First-principles data

[PBEsol] Al5PAs4 (space group R3m): hole mass (harmonic mean over directions) = 0.264 m_e
[LDA] MgSnO2 (space group P4mm), at 6 GPa: mean electron mass = 0.43 m_e